| Formula | Space group | System | Theory | Remark | Result | lab value |
|---|---|---|---|---|---|---|
| TiN (100), bare | - | reaction acetone → C3H5O* + H* (by C-H scission, on the surface's metal atoms), surface cell area 1.16 nm², p = 10 Pa | transition-state theory on rev-vdW-DF2//r2SCAN+rVV10 | this method missed its lab check on sticking probabilities | Arrhenius activation energy of the reaction from the adsorbed state (250 °C) 0.87 eV; log10 of the rate constant of the reaction from the adsorbed state in s⁻¹ (250 °C) 5.8; log10 of the reverse rate constant in s⁻¹ (250 °C) 5.3; log10 of the reaction probability per collision (250 °C) -4.3 | - |
| alpha-quartz SiO2 | P3221 | C on Si's site next to a vacancy of O, charge -2, atom: C with 2 O at 1.42 to 1.45 Å and 1 Si at 1.82 Å, part of the defect | r²SCAN | - | Bader charge of C (ground state) 0.00 e | - |
| the aqueous cleavage of the Ge-O bond of GeH2(GeH3)-OH (a cluster model of germanium) by HF2⁻ | - | 3 further explicit waters, etchant at 1 mol/L, associative path | LC-ωPBE-D3(BJ)/SMD//B3LYP-D4 | this method missed its lab check; rough, as its top isn't a saddle | Gibbs energy barrier at 25 °C (largest rise from the reactants or any minimum reached first) 55.7 kJ/mol; log10 of the Eyring rate per bond in s⁻¹ (25 °C, 1 mol/L of etchant) 3.0 | - |
| low-density amorphous InGaZnO4 (5.53 g/cm³) | - | random atom, pristine | LAK ΔSCF on r2SCAN geometries | not checked against measurements; a learned potential made the glass | core-level In 3d binding-energy shift (relative to its element's mean in the defect-free film, mean over 16 sites) 0.01 eV; core-level In 3d binding-energy shift (relative to its element's mean in the defect-free film, lowest of 16 sites) -0.42 eV; core-level In 3d binding-energy shift (relative to its element's mean in the defect-free film, highest of 16 sites) 0.31 eV; scatter (1σ) of the core-level In 3d binding-energy shift (over 16 sites) 0.18 eV; core-level In 3d binding-energy shift (relative to its element's mean in the defect-free film, mean over the 6 sites where it's bonded to 5 O) 0.05 eV; core-level In 3d binding-energy shift (relative to its element's mean in the defect-free film, mean over the 10 sites where it's bonded to 6 O) -0.01 eV | - |
| the reaction CH2CC(C)CHCHC* → CH2CCCHCHC* + C* on Ni/Si-terminated NiSi(111) | - | - | harmonic transition-state theory on rev-vdW-DF2 | this method missed its lab check on barriers; the surface itself rearranges | log10 of the backward rate constant in s⁻¹ (300 °C, per site at unit coverages) 1.7 | - |
| m-HfO2 | - | interstitial N atom (N_{i}), charge +3, C1 symmetry, local vibrational mode: the 3rd highest of 3 | r²SCAN | its lab check passed, but had no case like this | harmonic wavenumber 882 cm-1; harmonic wavenumber (¹⁵N in place of ¹⁴N at the defect's N) 879 cm-1 | - |
| step c-[CH(SiCl2)CHCHCHCH](ad) → c-[CH(SiCl)CHCHCHCH](ad) + Cl(ad) on the Si-terminated (112) facet of tetragonal-phase MoSi2 | - | - | harmonic transition-state theory on RPBE//rev-vdW-DF2 | the surface itself rearranges | log10 of the forward rate constant in s⁻¹ (200 °C) 3.7; log10 of the forward rate constant in s⁻¹ (300 °C) 5.3; log10 of the forward rate constant in s⁻¹ (400 °C) 6.4; log10 of the backward rate constant in s⁻¹ (300 °C, per site at unit coverages) 2.8 | - |
| H-covered Si(001)-2×1 | - | reaction GeCl4(g) + H* → GeCl3* + HCl(g) (exchange with a surface group; the two bonds swap partners) at a surface Si atom, 2.36 nm² cell | transition-state theory on rev-vdW-DF2//r2SCAN+rVV10 | not checked against measurements | log10 of the rate constant of crossing the barrier in s⁻¹ (from the adsorbed state, 800 °C) 6.8 | - |
| AsH3 adsorbed on bare Cu2O(111) | - | coverage 0.81 per nm², intact | r2SCAN+rVV10 | distant slab atoms move, so it may depend on the cell's size; the surface is metastable, as it has a lower form | deformation energy of the surface 0.28 eV; deformation energy of the adsorbate 0.09 eV; interaction energy of the deformed adsorbate and surface -1.68 eV; nonlocal dispersion term of the adsorption energy -0.19 eV; zero-point energy change on adsorption 0.07 eV; highest harmonic wavenumber of the adsorbate 2256 cm-1 | - |
| two-atom system of uncharged C and Te in free space | - | spin-polarized (unrestricted), lowest state found | scalar-relativistic r2SCAN | - | net number of unpaired spins (1.6 Å apart) 0.00; net number of unpaired spins (1.8 Å apart) 0.00 | - |
| 4H-SiC | - | Sc at the Si position (Sc_{Si}), most stable configuration of each charge state | DD-r2SCAN | not checked against measurements | transition level above valence band (0/-1) 0.66 eV; pressure coefficient of the transition level's height above the valence band (0/-1) 4 meV/GPa; pressure coefficient of the transition level's depth below the conduction band (0/-1) -1 meV/GPa | SiC (6H, P63mc): defect level above the valence band 0.24 eV (for Sc, acceptor, first of two levels, thermal ionisation energy) |
| gas-phase oxidative addition WCp2 + H2O → WHCp2(OH) | - | - | transition-state theory with Eckart tunneling on ωB97M-V//ωB97X-D3(BJ) | this method missed its lab check on rates; needs a change of spin, so may be far slower; may be far slower at low pressure; strong spin-orbit coupling is left out | log10 of the rate constant in cm³ molecule⁻¹ s⁻¹ (100 °C, singlet path, high-pressure limit) -18.6; log10 of the rate constant in cm³ molecule⁻¹ s⁻¹ (200 °C, singlet path, high-pressure limit) -17.8; log10 of the rate constant in cm³ molecule⁻¹ s⁻¹ (300 °C, singlet path, high-pressure limit) -17.1; log10 of the rate constant in cm³ molecule⁻¹ s⁻¹ (400 °C, singlet path, high-pressure limit) -16.6 | - |